Compound; Symmetry; Theory; Theoretical bandgap [eV]
orthorhombic KScSn2O6; No. 25; LAK; 2.46
Ga2LuAlO6; R3; LDA (VWN); 3.44